Simulation summary

Lu3O4At (P4/mmm)
functional: PET-MAD-S 1.6 (machine-learned potential)
C44: 19.00 GPa
VRH Poisson's ratio: 0.244

Bi2ZnTe (R3m)
functional: PBEsol+D3
C44: 13.54 GPa
VRH Poisson's ratio: 0.333

Mg2Hf2Mn (I4/mmm)
functional: PET-OMat-S (machine-learned potential)
C44: 37.16 GPa
VRH Poisson's ratio: 0.316
longitudinal wave speed c_L in a polycrystal: 3.731 km/s
aggregate shear-wave velocity V_S: 1.934 km/s
Debye temperature from elastic constants: 238.1 K

CoMo4Nb5 (P4/mmm)
functional: SevenNet-l3i5 (machine-learned potential)
C44: 33.33 GPa
VRH Poisson's ratio: 0.422
longitudinal wave speed c_L in a polycrystal: 5.410 km/s
aggregate shear-wave velocity V_S: 1.991 km/s
Debye temperature from elastic constants: 263.4 K

In4HgP4Te (R3m)
functional: MACE-MPA-0 (machine-learned potential)
C44: 14.63 GPa
VRH Poisson's ratio: 0.346
longitudinal wave speed c_L in a polycrystal: 4.019 km/s
aggregate shear-wave velocity V_S: 1.950 km/s
Debye temperature from elastic constants: 214.0 K

Ni2CoRuSi8 (R-3m)
functional: MACE-MPA-0 (machine-learned potential)
C44: 44.98 GPa
VRH Poisson's ratio: 0.392
longitudinal wave speed c_L in a polycrystal: 6.595 km/s
aggregate shear-wave velocity V_S: 2.779 km/s
Debye temperature from elastic constants: 390.8 K

Fe4VHf3 (P4/mmm)
functional: PBEsol
C44: 57.40 GPa
VRH Poisson's ratio: 0.335
longitudinal wave speed c_L in a polycrystal: 4.887 km/s
aggregate shear-wave velocity V_S: 2.434 km/s
Debye temperature from elastic constants: 337.2 K

AgTlSe (P4/nmm)
functional: r2SCAN+rVV10
C44: -0.63 GPa

Zn6Sc2Ca (P6/mmm)
functional: MACE-MPA-0 (machine-learned potential)
C44: 33.37 GPa
VRH Poisson's ratio: 0.241
longitudinal wave speed c_L in a polycrystal: 4.564 km/s
aggregate shear-wave velocity V_S: 2.665 km/s
Debye temperature from elastic constants: 331.4 K

GaCrMn2O6 (R3)
functional: PET-OMat-S (machine-learned potential)
C44: 72.62 GPa
VRH Poisson's ratio: 0.301
longitudinal wave speed c_L in a polycrystal: 7.246 km/s
aggregate shear-wave velocity V_S: 3.868 km/s
Debye temperature from elastic constants: 587.5 K

Ta8Sb (I4/mmm)
functional: PET-OMat-S (machine-learned potential)
remark: doubtful: the cell is unstable against strain in DFT
C44: 75.29 GPa
VRH Poisson's ratio: 0.359
longitudinal wave speed c_L in a polycrystal: 3.954 km/s
aggregate shear-wave velocity V_S: 1.853 km/s
Debye temperature from elastic constants: 234.2 K

ordered Cd0.4Hg0.2Zn0.4Te (R3m), R3m-type order, 30% pairs of dissimilar atoms
functional: Stillinger-Weber (force field)
C44: 15.40 GPa
ω_max(Γ) of the simulation cell: 266.3 cm⁻¹
relative energy vs. the R3m ordering with 20% heteroatomic pairs: -0.056 meV/atom
VRH Poisson's ratio: 0.324
longitudinal wave speed c_L in a polycrystal: 3.396 km/s
aggregate shear-wave velocity V_S: 1.734 km/s

NbO (P4/nmm)
functional: SevenNet-0 (machine-learned potential)
remark: doubtful: the cell is unstable against strain in DFT
C44: 29.02 GPa
VRH Poisson's ratio: 0.400
longitudinal wave speed c_L in a polycrystal: 5.812 km/s
aggregate shear-wave velocity V_S: 2.370 km/s
Debye temperature from elastic constants: 355.2 K
measured: NbO (ordered defect NaCl, Pm-3m): Debye temperature 657 K (calorimetric, extrapolated to 0 K)

Sn2PbSe2Te (P3m1)
functional: PET-OMAD-S (machine-learned potential)
C44: 41.70 GPa
VRH Poisson's ratio: 0.287
longitudinal wave speed c_L in a polycrystal: 3.303 km/s
aggregate shear-wave velocity V_S: 1.804 km/s
Debye temperature from elastic constants: 196.0 K

ordered Hg0.5Mg0.5S0.75Te0.25 (P4mm)
functional: PET-OMat-S (machine-learned potential)
C44: 9.56 GPa
VRH Poisson's ratio: 0.369
longitudinal wave speed c_L in a polycrystal: 3.266 km/s
aggregate shear-wave velocity V_S: 1.490 km/s
Debye temperature from elastic constants: 174.6 K

BiCd2AcO6 (R3)
functional: MACE-MPA-0 (machine-learned potential)
C44: 39.99 GPa
VRH Poisson's ratio: 0.337
longitudinal wave speed c_L in a polycrystal: 4.389 km/s
aggregate shear-wave velocity V_S: 2.178 km/s
Debye temperature from elastic constants: 289.5 K